[PBEsol] silver solute at the Σ9 (114)[1-10] coincidence-site-lattice symmetric tilt boundary in bcc molybdenum, 0.84 nm² per solute atom (remark: the same calculation in r2SCAN missed its lab check): segregation energy at the most stable site, relative to a substitutional site in bulk Mo (negative = favorable segregation) = -1.25 eV